First-principles data

1. intermetallic TaNb2 in Cmmm, H_i (q = 0) center, 24-atom cell: PBEsol average DOS within approximately ±0.4 eV of the Fermi level 1.243 states/eV per atom
2. SnGe2As4 in P-42m, Ga substituting for Ge, 1 in 8: WC calculated electronic gap between occupied and empty levels 0.000 eV